Relaxed structures from a DFT study of N on As's site at the Ga core of the 30° Shockley partial in GaAs (F-43m)

They can include metastable forms and reference structures, such as a clean host or a free molecule. Learned potentials proposed many of the starting structures, and made any amorphous part.

The defect in the dipole's cell (As287Ga288N), relaxed in r2SCAN:
576
Lattice="21.4436 -19.6645 0.9696 20.3312 19.6645 -0.8532 0 0 16.0337" pbc="T T T"
As 12.495 9.421 -0.36
Ga 28.727 10.215 -0.29
As 17.194 6.14 -0.183
As 24.152 6.121 -0.157
Ga 19.518 6.944 -0.153
Ga 26.458 6.934 -0.212
As 19.49 9.397 -0.162
As 26.428 9.385 -0.213
Ga 14.827 10.235 -0.229
Ga 21.808 10.207 -0.158
As 14.858 12.7 -0.199
Ga 17.261 3.688 -0.119
As 21.808 12.661 -0.12
Ga 17.196 13.494 -0.126
Ga 24.118 13.476 -0.15
As 24.139 15.93 -0.073
Ga 22.033 0.399 0.043
As 17.257 15.943 -0.04
Ga 19.586 16.771 -0.014
As 12.97 -0.456 0.142
Ga 15.215 0.416 0.053
Ga 26.863 -2.855 0.235
Ga 12.989 -2.919 0.288
As 29.331 -6.887 0.401
As 31.727 -3.455 0.407
Ga 10.732 -6.31 0.469
Ga 31.671 -5.975 0.497
As 10.759 -3.899 0.477
As 8.395 -7.014 0.595
Ga 6.102 -2.904 0.721
As 6.137 -0.428 0.861
Ga 34.062 -2.388 0.981
Ga 3.897 0.443 0.97
As 41.23 -0.432 1.101
Ga 38.943 0.393 1.148
As 4.218 2.886 1.207
Ga 6.58 3.692 1.269
N 34.267 -0.362 1.364
As 6.638 6.151 1.37
Ga 34.486 3.795 1.507
As 34.525 6.218 1.537
As 32.244 2.9 1.616
Ga 8.983 6.943 1.556
Ga 11.331 10.276 1.614
As 11.426 2.813 1.683
As 13.688 6.139 1.721
Ga 29.914 6.982 1.664
As 29.895 9.423 1.691
As 9.581 -0.623 1.766
Ga 13.742 3.681 1.797
Ga 27.679 3.676 1.833
As 27.623 6.132 1.782
Ga 22.993 6.936 1.849
Ga 16.015 6.957 1.806
As 15.998 9.416 1.786
As 22.962 9.389 1.842
Ga 18.328 10.217 1.84
Ga 25.273 10.199 1.802
As 25.265 12.651 1.836
As 30.199 -0.389 1.909
As 18.432 2.861 1.909
As 25.383 2.854 1.902
Ga 20.746 3.672 1.917
As 20.68 6.125 1.86
As 18.342 12.672 1.881
Ga 20.662 13.487 1.897
As 23.229 -0.419 2.046
Ga 25.533 0.402 2.005
As 20.712 15.942 1.985
Ga 23.026 16.773 1.962
As 16.279 -0.414 2.114
Ga 11.765 0.398 2.075
Ga 18.578 0.411 2.068
As 18.738 -16.809 2.214
Ga 21.041 -15.959 2.178
As 21.046 -3.684 2.19
Ga 16.41 -2.868 2.217
Ga 23.359 -2.869 2.191
Ga 32.49 0.506 2.216
As 21.104 -13.505 2.253
Ga 16.502 -12.67 2.313
Ga 23.425 -12.682 2.262
As 16.504 -10.221 2.336
As 23.452 -10.226 2.29
Ga 18.812 -9.407 2.292
Ga 25.777 -9.408 2.332
As 18.791 -6.954 2.275
As 25.776 -6.951 2.304
Ga 21.103 -6.137 2.258
As 14.118 -3.706 2.308
As 28.059 -3.67 2.28
Ga 30.374 -2.808 2.311
Ga 14.157 -6.161 2.353
Ga 28.104 -6.125 2.374
Ga 9.558 -3.012 2.409
As 30.454 -10.242 2.483
Ga 11.878 -9.448 2.466
As 11.864 -7.004 2.496
As 32.795 -6.905 2.532
Ga 7.237 -6.206 2.615
Ga 35.118 -6.081 2.728
As 7.252 -3.76 2.671
Ga 7.49 0.415 2.748
As 35.191 -3.595 2.848
Ga 37.566 -2.881 2.947
As 2.825 -0.425 2.98
Ga 35.379 0.253 3.013
Ga 0.54 0.42 3.04
As 37.728 -0.43 3.097
As 7.793 2.83 3.262
As 35.591 2.78 3.408
Ga 10.168 3.593 3.609
Ga 31.107 3.773 3.627
As 10.163 6.081 3.593
As 31.065 6.203 3.649
Ga 33.377 6.983 3.565
As 12.492 9.423 3.647
Ga 12.492 6.944 3.698
Ga 28.741 10.214 3.715
As 14.925 2.858 3.845
As 28.847 2.856 3.818
As 17.187 6.134 3.826
As 24.16 6.124 3.85
Ga 26.466 6.944 3.792
As 19.489 9.397 3.846
As 26.434 9.396 3.795
Ga 14.818 10.257 3.767
As 14.831 12.731 3.79
Ga 28.998 0.385 3.929
As 21.919 2.854 3.93
Ga 17.251 3.678 3.894
Ga 24.222 3.67 3.9
Ga 19.512 6.942 3.857
Ga 21.808 10.21 3.851
As 21.817 12.667 3.889
Ga 17.176 13.498 3.883
Ga 24.131 13.486 3.859
As 24.181 15.946 3.935
As 26.691 -0.416 4.028
Ga 22.068 0.403 4.039
As 17.237 15.95 3.986
Ga 19.56 16.78 4
As 19.771 -0.415 4.063
Ga 15.057 0.413 4.087
As 22.18 -16.784 4.177
Ga 17.551 -16.001 4.217
Ga 24.509 -15.952 4.188
As 17.579 -3.691 4.218
As 24.54 -3.687 4.217
Ga 19.881 -2.868 4.185
Ga 26.86 -2.86 4.25
As 12.732 -0.435 4.199
As 17.628 -13.531 4.295
As 24.582 -13.497 4.27
Ga 19.939 -12.696 4.264
Ga 26.914 -12.682 4.333
As 19.962 -10.236 4.292
Ga 22.28 -9.413 4.29
As 15.329 -6.969 4.342
As 22.269 -6.957 4.27
Ga 17.632 -6.144 4.28
Ga 24.592 -6.142 4.293
Ga 12.941 -2.885 4.301
As 13.048 -10.247 4.44
As 26.951 -10.221 4.351
Ga 15.349 -9.419 4.353
As 29.3 -6.929 4.409
As 31.664 -3.586 4.397
Ga 29.285 -9.401 4.461
Ga 10.673 -6.147 4.488
Ga 31.63 -6.06 4.506
As 10.638 -3.666 4.502
As 8.387 -7.001 4.604
Ga 6.169 -2.904 4.724
As 6.408 -0.438 4.82
Ga 32.332 0.59 4.766
Ga 34.041 -2.854 4.89
Ga 4.08 0.416 4.943
As 41.105 -0.418 5.115
As 34.446 -0.456 5.223
Ga 38.802 0.421 5.186
As 4.243 2.873 5.207
Ga 6.592 3.678 5.264
Ga 34.513 3.702 5.447
As 6.644 6.139 5.367
As 34.539 6.155 5.532
As 32.235 2.914 5.586
Ga 8.984 6.934 5.559
Ga 11.326 10.262 5.628
As 11.383 2.79 5.715
As 13.674 6.123 5.734
Ga 29.919 6.967 5.683
As 29.898 9.413 5.702
Ga 13.721 3.658 5.815
Ga 27.679 3.676 5.81
As 27.623 6.13 5.786
Ga 16.004 6.954 5.81
As 15.988 9.418 5.785
Ga 18.321 10.215 5.846
Ga 25.27 10.195 5.811
As 30.295 -0.356 5.913
As 18.437 2.863 5.915
As 25.383 2.851 5.906
Ga 20.75 3.673 5.923
As 20.681 6.125 5.867
Ga 22.994 6.934 5.854
As 22.96 9.387 5.85
As 25.258 12.645 5.851
As 18.336 12.671 5.882
Ga 20.658 13.491 5.898
Ga 18.595 0.412 6.04
Ga 25.52 0.398 6.021
As 20.712 15.948 5.981
Ga 23.028 16.782 5.955
As 16.303 -0.419 6.061
As 23.218 -0.421 6.062
As 18.696 -16.788 6.22
Ga 21.018 -15.96 6.187
As 21.044 -3.686 6.204
Ga 16.412 -2.873 6.211
Ga 23.357 -2.872 6.2
As 21.095 -13.504 6.262
Ga 16.5 -12.682 6.314
Ga 23.416 -12.679 6.272
As 16.503 -10.23 6.347
As 23.449 -10.222 6.298
Ga 18.81 -9.41 6.302
Ga 25.776 -9.406 6.343
As 18.789 -6.956 6.288
As 25.778 -6.947 6.314
Ga 14.162 -6.166 6.347
Ga 21.101 -6.14 6.269
As 14.12 -3.712 6.286
As 28.082 -3.658 6.287
Ga 30.41 -2.786 6.314
Ga 11.623 0.386 6.273
Ga 11.878 -9.452 6.442
As 11.867 -7.01 6.438
Ga 28.107 -6.119 6.385
As 30.449 -10.255 6.491
As 32.788 -6.929 6.551
Ga 7.23 -6.218 6.633
Ga 9.524 -3.011 6.627
As 7.226 -3.777 6.717
Ga 35.127 -6.143 6.788
As 35.172 -3.689 6.912
As 2.843 -0.414 6.913
Ga 37.523 -2.883 6.973
Ga 0.544 0.421 6.99
Ga 7.343 0.433 6.951
As 37.712 -0.426 7.217
As 9.511 -0.616 7.256
Ga 35.427 0.432 7.337
As 7.753 2.854 7.292
As 35.591 2.89 7.473
Ga 10.144 3.607 7.633
Ga 31.098 3.687 7.637
As 10.152 6.087 7.607
Ga 33.381 6.967 7.557
As 31.081 6.147 7.656
Ga 12.486 6.941 7.71
As 12.492 9.415 7.66
Ga 28.731 10.207 7.718
As 28.818 2.875 7.821
As 17.189 6.148 7.833
Ga 26.462 6.931 7.8
As 26.43 9.382 7.802
Ga 14.827 10.226 7.791
As 14.851 12.685 7.826
Ga 29.03 0.434 7.882
As 14.946 2.858 7.852
As 21.916 2.85 7.938
Ga 17.258 3.693 7.897
Ga 24.222 3.666 7.906
As 24.155 6.119 7.857
Ga 19.514 6.946 7.864
As 19.485 9.4 7.854
Ga 21.803 10.21 7.859
As 21.801 12.665 7.897
Ga 17.184 13.49 7.894
Ga 24.113 13.478 7.867
As 24.134 15.933 7.945
As 26.722 -0.412 8.017
Ga 22.039 0.398 8.049
As 17.245 15.945 7.988
Ga 19.575 16.778 8.008
As 19.732 -0.414 8.076
Ga 15.214 0.417 8.07
As 22.177 -16.785 8.175
Ga 24.51 -15.958 8.185
As 17.563 -3.687 8.228
As 24.545 -3.684 8.224
Ga 19.869 -2.867 8.193
As 12.968 -0.456 8.16
Ga 17.567 -15.964 8.25
As 17.635 -13.507 8.311
As 24.582 -13.502 8.27
Ga 19.945 -12.686 8.277
Ga 26.917 -12.695 8.335
As 19.968 -10.229 8.302
Ga 22.283 -9.41 8.3
As 22.273 -6.954 8.279
Ga 17.621 -6.143 8.29
Ga 24.594 -6.139 8.302
Ga 12.988 -2.919 8.306
Ga 26.866 -2.859 8.25
As 13.033 -10.242 8.442
As 26.949 -10.23 8.358
Ga 15.339 -9.422 8.36
As 15.314 -6.967 8.352
As 29.294 -6.934 8.42
As 31.643 -3.583 8.418
Ga 29.282 -9.408 8.468
Ga 10.733 -6.312 8.489
Ga 31.623 -6.063 8.517
As 10.759 -3.9 8.495
As 8.397 -7.02 8.608
Ga 6.098 -2.903 8.739
Ga 33.995 -2.809 8.911
As 6.124 -0.426 8.878
Ga 3.879 0.441 8.987
As 41.208 -0.424 9.13
Ga 38.919 0.414 9.202
As 4.208 2.884 9.225
As 34.183 -0.373 9.331
Ga 6.573 3.688 9.286
As 6.632 6.146 9.388
Ga 34.484 3.73 9.523
As 34.529 6.173 9.553
Ga 8.978 6.935 9.575
Ga 11.326 10.264 9.638
As 11.425 2.813 9.701
As 32.188 2.974 9.673
As 13.687 6.14 9.741
Ga 29.917 6.978 9.668
As 29.898 9.42 9.7
As 9.578 -0.622 9.782
Ga 13.741 3.682 9.816
Ga 27.681 3.674 9.849
As 27.626 6.129 9.795
Ga 16.014 6.96 9.827
As 15.994 9.42 9.814
Ga 25.273 10.197 9.816
As 25.264 12.65 9.85
As 18.433 2.862 9.924
As 25.384 2.852 9.915
Ga 20.748 3.671 9.931
As 20.68 6.124 9.875
Ga 22.995 6.934 9.863
As 22.963 9.387 9.856
Ga 18.324 10.219 9.859
As 18.336 12.674 9.901
Ga 20.657 13.49 9.915
As 30.051 -0.41 9.957
Ga 25.527 0.4 10.008
As 20.705 15.947 10.004
Ga 23.021 16.776 9.98
As 16.281 -0.414 10.129
As 23.225 -0.421 10.055
Ga 11.762 0.398 10.093
Ga 18.582 0.411 10.082
As 18.717 -16.788 10.234
Ga 21.03 -15.96 10.199
As 21.046 -3.685 10.206
Ga 16.411 -2.869 10.233
Ga 23.36 -2.871 10.207
As 21.102 -13.505 10.271
Ga 16.498 -12.677 10.331
Ga 23.422 -12.685 10.281
As 23.448 -10.229 10.308
Ga 18.81 -9.409 10.309
As 18.79 -6.956 10.292
As 25.768 -6.956 10.324
Ga 21.102 -6.139 10.275
As 14.118 -3.708 10.324
As 28.053 -3.678 10.301
Ga 30.373 -2.82 10.344
As 16.502 -10.227 10.353
Ga 25.773 -9.413 10.351
Ga 14.158 -6.165 10.369
Ga 28.093 -6.133 10.396
Ga 9.556 -3.012 10.425
Ga 32.181 0.64 10.4
As 30.447 -10.253 10.503
Ga 11.884 -9.461 10.482
As 11.866 -7.013 10.512
As 32.791 -6.925 10.56
Ga 7.237 -6.21 10.628
As 7.252 -3.763 10.685
Ga 35.13 -6.135 10.793
Ga 7.486 0.415 10.763
As 35.177 -3.679 10.904
Ga 37.536 -2.894 10.976
As 2.811 -0.423 11.004
Ga 0.519 0.419 11.075
As 37.769 -0.442 11.194
As 7.793 2.83 11.278
Ga 35.492 0.365 11.355
As 35.605 2.85 11.494
Ga 10.168 3.593 11.627
As 10.163 6.08 11.613
Ga 33.387 6.963 11.585
Ga 31.076 3.844 11.677
As 31.052 6.255 11.684
Ga 12.491 6.945 11.72
As 12.493 9.423 11.673
Ga 28.742 10.21 11.728
As 28.835 2.862 11.843
As 17.189 6.132 11.843
Ga 26.469 6.942 11.808
As 26.435 9.394 11.809
Ga 14.82 10.253 11.809
As 14.927 2.858 11.862
As 21.92 2.853 11.946
Ga 17.253 3.676 11.91
Ga 24.224 3.667 11.917
As 24.162 6.122 11.865
Ga 19.513 6.94 11.873
As 19.491 9.395 11.861
Ga 21.809 10.209 11.866
As 14.834 12.724 11.857
As 21.819 12.666 11.902
Ga 17.176 13.498 11.91
Ga 24.133 13.485 11.873
As 24.182 15.944 11.948
Ga 28.903 0.384 11.969
As 17.23 15.95 12.011
Ga 19.555 16.78 12.024
As 19.772 -0.416 12.078
As 26.624 -0.423 12.061
Ga 15.059 0.412 12.103
Ga 22.07 0.402 12.055
As 22.17 -16.784 12.2
Ga 24.502 -15.953 12.207
As 17.579 -3.691 12.235
As 24.534 -3.691 12.237
Ga 19.881 -2.869 12.201
As 12.733 -0.436 12.215
Ga 17.568 -15.971 12.261
As 17.635 -13.512 12.321
As 24.579 -13.498 12.289
Ga 19.945 -12.688 12.285
As 19.964 -10.23 12.311
Ga 22.281 -9.412 12.309
As 22.267 -6.957 12.289
Ga 17.632 -6.145 12.298
Ga 24.588 -6.144 12.313
Ga 12.941 -2.886 12.316
Ga 26.853 -2.865 12.27
Ga 26.912 -12.682 12.351
As 26.95 -10.22 12.37
Ga 15.35 -9.421 12.371
As 15.329 -6.971 12.359
As 29.299 -6.927 12.428
As 31.656 -3.572 12.429
As 13.055 -10.261 12.458
Ga 29.284 -9.399 12.478
Ga 10.674 -6.149 12.501
Ga 31.627 -6.05 12.522
As 10.639 -3.667 12.516
As 8.388 -7.003 12.617
Ga 6.171 -2.906 12.739
As 6.412 -0.44 12.835
Ga 34.026 -2.817 12.924
Ga 32.244 0.641 12.885
Ga 4.086 0.417 12.957
As 41.105 -0.419 13.174
As 4.247 2.875 13.221
Ga 38.796 0.412 13.27
Ga 6.595 3.682 13.279
As 34.337 -0.421 13.442
As 6.648 6.146 13.384
Ga 34.502 3.703 13.537
As 32.208 2.972 13.628
As 34.539 6.156 13.575
Ga 8.988 6.944 13.577
Ga 11.331 10.284 13.648
As 11.384 2.789 13.731
Ga 29.907 6.99 13.721
As 29.893 9.43 13.727
Ga 13.723 3.656 13.832
Ga 27.674 3.679 13.837
As 13.676 6.121 13.752
As 27.618 6.134 13.809
Ga 16.008 6.947 13.832
As 15.996 9.408 13.812
Ga 25.272 10.194 13.826
As 30.219 -0.342 13.94
As 18.439 2.86 13.931
As 25.378 2.854 13.93
Ga 20.751 3.671 13.939
As 20.683 6.124 13.883
Ga 22.996 6.933 13.87
As 22.962 9.385 13.865
Ga 18.327 10.211 13.864
As 25.26 12.644 13.865
As 18.345 12.666 13.9
Ga 20.666 13.485 13.915
As 20.72 15.94 13.995
Ga 23.035 16.779 13.97
As 16.305 -0.42 14.077
As 23.203 -0.422 14.091
Ga 18.597 0.41 14.056
Ga 25.497 0.402 14.062
Ga 21.017 -15.961 14.217
As 21.041 -3.687 14.222
Ga 16.412 -2.873 14.227
Ga 23.353 -2.873 14.22
As 18.695 -16.794 14.257
As 21.095 -13.505 14.283
Ga 16.499 -12.681 14.343
Ga 23.417 -12.677 14.292
As 23.45 -10.221 14.317
Ga 18.81 -9.411 14.322
As 18.788 -6.957 14.306
As 25.781 -6.943 14.333
Ga 21.099 -6.141 14.287
As 14.12 -3.711 14.302
As 28.084 -3.649 14.308
Ga 11.625 0.386 14.289
As 16.503 -10.229 14.368
Ga 25.778 -9.401 14.362
Ga 14.163 -6.165 14.363
Ga 28.11 -6.108 14.405
Ga 30.41 -2.759 14.352
As 30.456 -10.241 14.508
Ga 11.878 -9.45 14.454
As 11.867 -7.008 14.452
As 32.798 -6.897 14.57
Ga 7.232 -6.22 14.648
Ga 9.525 -3.012 14.642
As 7.227 -3.778 14.732
Ga 35.119 -6.066 14.837
As 2.868 -0.417 14.932
As 35.147 -3.58 14.992
Ga 37.519 -2.864 14.993
Ga 0.577 0.42 15.011
Ga 7.348 0.435 14.965
As 9.515 -0.616 15.272
As 37.599 -0.41 15.287
As 7.757 2.856 15.306
As 35.551 2.816 15.561
Ga 10.147 3.61 15.648
As 10.155 6.091 15.622
Ga 33.369 6.992 15.578
Ga 35.212 0.324 15.712
Ga 31.096 3.705 15.678
As 31.075 6.162 15.69
Ga 12.488 6.945 15.725
As 28.819 2.879 15.847
Ga 29.027 0.435 15.933
As 14.948 2.856 15.869
Ga 24.219 3.669 15.929
As 21.914 2.851 15.958
As 19.728 -0.414 16.098
As 26.72 -0.408 16.053
As 22.193 -16.784 16.193
Ga 24.522 -15.951 16.201
As 17.562 -3.686 16.246
As 24.543 -3.684 16.242
Ga 19.868 -2.866 16.212
Ga 17.541 -16.008 16.29
As 17.621 -13.536 16.334
As 24.591 -13.493 16.287
Ga 19.934 -12.7 16.296
As 19.963 -10.239 16.32
Ga 22.28 -9.414 16.318
As 22.272 -6.957 16.297
Ga 17.62 -6.14 16.308
Ga 24.593 -6.139 16.319
Ga 26.927 -12.68 16.352
As 26.965 -10.211 16.375
Ga 15.338 -9.415 16.378
As 15.314 -6.962 16.37
As 13.028 -10.223 16.46
Ga 29.301 -9.374 16.484
